Formula  Space group  Functional  Electrical resistivity at 300 K [uOhm cm]
hexagonal Ta4ZnC2S  P-6m2  DFT (PBEsol)  37